Formula & Space group & Case & Method & Remark & Result \\
\hline
cubic diamond (carbon) & - & S$_\text{C}$–O$_\text{C}$ complex, charge +1, spin 1/2, about Cs symmetry, nucleus: C with 4 C at 1.50 to 1.56 Å, 1.5 Å from the atom with the most spin & PBEsol on HSE06 geometries & - & A$_{iso}$(¹³C) -9.28 MHz; axial component b of the carbon-13 hyperfine tensor (A∥ = a + 2b) 0.98 MHz; spin density integrated over the atom's Voronoi cell -0.001 electrons \\
4H-carborundum & - & Mg$_\text{Si}$–Ga$_\text{Si}$ complex, 4H polytype, charge 0, spin 3/2, on the hexagonal site of Si and the quasi-cubic site of Si, about Cs symmetry, nucleus: C with 3 Si at 1.85 to 1.87 Å and 1 Mg at 2.12 Å, 3.52 Å from the atom with the most spin, mean of 2 alike & PBEsol on HSE06 geometries & - & A$_{iso}$(¹³C) 6.67 MHz; axial component b of the carbon-13 hyperfine tensor (A∥ = a + 2b) 9.49 MHz; spin density integrated over the atom's Voronoi cell 0.323 electrons \\
β-Ga2O3 & C2/m & C on O's site next to Sn on Ga's site, charge 0, spin 1/2, on the Ga site with 6 O at a mean 2.00 Å and the O site with 3 Ga at a mean 1.87 Å, about Cs symmetry, nucleus: C with 2 Ga at 1.87 Å and 1 Sn at 2.01 Å, part of the defect and with the most spin & PBEsol on HSE06 geometries & this charge is never the stable one & A$_{iso}$(¹³C) 72.9 MHz; axial component b of the carbon-13 hyperfine tensor (A∥ = a + 2b) 66.5 MHz; spin density integrated over the atom's Voronoi cell 0.769 electrons \\
wurtzite aluminium nitride & - & Ge$_\text{Al}$–C$_\text{N}$ complex, charge +1, spin 1/2, about Cs symmetry, nucleus: C with 1 Ge at 1.89 Å and 3 Al at 1.97 to 2.10 Å, part of the defect and with the most spin & HSE06 hybrid DFT & - & A$_{iso}$(¹³C) 28.1 MHz; axial component b of the carbon-13 hyperfine tensor (A∥ = a + 2b) 55.7 MHz; spin density integrated over the atom's Voronoi cell 0.613 electrons; s-orbital spin population in the atom's PAW sphere 0.015 electrons; spin-up minus spin-down p occupation in the atom's PAW sphere 0.313 electrons \\
monoclinic hafnium dioxide & P2$_1$/c & Lu$_\text{Hf}$–C$_\text{O}$ complex, charge +2, spin 1/2, on the O site with 3 Hf at a mean 2.08 Å, about C1 symmetry, nucleus: C with 2 O at 1.37 to 1.41 Å, 2 Hf at 2.30 to 2.50 Å and 1 Lu at 2.65 Å, part of the defect and with the most spin & PBEsol on HSE06 geometries & - & A$_{iso}$(¹³C) 61.7 MHz; axial component b of the carbon-13 hyperfine tensor (A∥ = a + 2b) 52.0 MHz; spin density integrated over the atom's Voronoi cell 0.487 electrons \\
cubic boron nitride (BN) & F-43m & Vac$_\text{N}$–C$_\text{N}$ complex, charge -1, spin 1/2, about Cs symmetry, nucleus: C with 4 B at 1.56 to 1.59 Å, part of the defect, 3.86 Å from the atom with the most spin & DD-PBE0 on HSE06 geometries & - & A$_{iso}$(¹³C) -3.26 MHz; axial component b of the carbon-13 hyperfine tensor (A∥ = a + 2b) 0.67 MHz; spin density integrated over the atom's Voronoi cell -0.001 electrons \\
α-aluminium oxide & R-3c & Ca$_\text{Al}$–C$_\text{Al}$ complex, charge +1, spin 1/2, about C1 symmetry, nucleus: C with 3 O at 1.28 to 1.30 Å, part of the defect, 2.71 Å from the atom with the most spin & HSE06 hybrid DFT & a lower, rearranged state exists & A$_{iso}$(¹³C) 0.08 MHz; axial component b of the carbon-13 hyperfine tensor (A∥ = a + 2b) 0.75 MHz; spin density integrated over the atom's Voronoi cell -0.001 electrons \\
sinoite (disilicon dinitride oxide) & - & P$_\text{Si}$–C$_\text{N}$ complex, charge +1, spin 1/2, about C1 symmetry, nucleus: C with 1 P at 1.73 Å and 2 Si at 1.83 to 1.84 Å, part of the defect and with the most spin & PBEsol on HSE06 geometries & - & A$_{iso}$(¹³C) 50.1 MHz; axial component b of the carbon-13 hyperfine tensor (A∥ = a + 2b) 60.7 MHz; spin density integrated over the atom's Voronoi cell 0.698 electrons \\